DFT results

gamma-MoC (P-6m2), -0.75% uniaxial strain along [11-20] / PBEsol / volume per atom 10.1 Å^3/atom
NaHg$_2$ (P6/mmm, #191) / PET-OMAD-S (machine-learned potential) / c$_{44}$ 8.58 GPa / Hill-averaged Poisson ratio 0.335 / longitudinal wave velocity of the polycrystalline aggregate 2.178 km/s / transverse elastic wave velocity in the polycrystal 1.085 km/s / Debye temperature (elastic) 127.0 K